Simulation summary

Q: What does r²SCAN give for O_i in monoclinic ZrO2 (P21/c, no. 14) (charge -2, atom: Zr with 8 O at 2.06 to 2.39 Å, 2.1 Å from the defect)?
A: The net Bader charge on Zr in the ground state is 2.63 e and the Bader charge difference Δq of Zr (defective minus pristine crystal) is -0.03 e.